DFT results

RuRbF₆, (11-20)-cut slab, ≈8 Å thick, F → Br substitution at the outermost F sites / HISS / computed E_gap: 2.42 eV